Calculated properties

Within WC, platinum substituting for gold in Cd$_{3}$Au (Pm-3m, cubic) (substitution level 1/8) is found to have a mean density of states in a window of roughly ±0.4 eV centred on E$_{F}$ of 0.250 states/eV per atom. Within DFT (PBEsol), MoZrS$_{4}$ (P-6m2, hexagonal) (ε$_{biaxial}$ = -1.6%, strain plane (0001)) is found to have a mean density of states in a window of roughly ±0.4 eV centred on E$_{F}$ of 0.190 states/eV per atom. Within DFT (r2SCAN), germanium substituting for aluminum in AlMg (R-3m, rhombohedral) (substitution level 1/16) is found to have a mean density of states in a window of roughly ±0.4 eV centred on E$_{F}$ of 0.410 states/eV per atom. Within DFT (PBEsol), a neutral native niobium interstitial in ZrNbO$_{4}$ (P-4m2, tetragonal) ((001)-oriented, in-plane biaxial strain of -2.4%, supercell size 24 atoms) is found to have a mean density of states in a window of roughly ±0.4 eV centred on E$_{F}$ of 0.493 states/eV per atom. Within DFT (PBE), a neutral oxygen vacancy in PbSnAg$_{5}$O$_{6}$ (P312, trigonal) (26 atoms per supercell) (remark: doubtful: the average over energy may be far from the value at the Fermi level itself, and can even change the other way) is found to have a mean density of states in a window of roughly ±0.4 eV centred on E$_{F}$ of 0.125 states/eV per atom. Within r²SCAN+rVV10, aluminum substituting for tin in SnTi$_{2}$ZrTe$_{8}$ (P2/m, monoclinic) (substitution level 1/4) is found to have a mean density of states in a window of roughly ±0.4 eV centred on E$_{F}$ of 0.405 states/eV per atom. Within vdW-DF-C09, bismuth substituting for tin in PtSnSe$_{4}$ (P-3m1, trigonal) (substitution level 1/4) is found to have a mean density of states in a window of roughly ±0.4 eV centred on E$_{F}$ of 0.258 states/eV per atom. NbTiO$_{4}$ (P-42$_{1}$m, tetragonal) was studied in DFT (PBE) (remark: doubtful), where its mean density of states in a window of roughly ±0.4 eV centred on E$_{F}$ equals 0.517 states/eV per atom and its degree of spin polarisation around E$_{F}$ equals 26.48 %. Copper substituting for zinc in ZnPtY (I4mm, tetragonal) (with 20% copper) was studied in DFT (PBEsol), where its mean density of states in a window of roughly ±0.4 eV centred on E$_{F}$ equals 0.388 states/eV per atom. A neutral lanthanum vacancy in BiLa$_{2}$O$_{2}$ (I4/mmm, tetragonal) (25 atoms per supercell) was studied in SCAN (remark: doubtful), where its mean density of states in a window of roughly ±0.4 eV centred on E$_{F}$ equals 0.281 states/eV per atom. Within rVV10, Ti substituting for Nb in NbCo3 (P63/mmc) (1 in 6) (remark: doubtful: the average over energy may be far from the value at the Fermi level itself, and can even change the other way) is found to have a mean density of states in a window of roughly ±0.4 eV centred on E$_{F}$ of 1.213 states/eV per atom. Within DFT (r2SCAN), TiTaAl4 (Amm2) is found to have a mean density of states in a window of roughly ±0.4 eV centred on E$_{F}$ of 0.393 states/eV per atom.